Task: estimate the DFT (PBE) result for Mn3InC (Pm-3m) (remark: doubtful).
Answer: volume 13.2 A^3/atom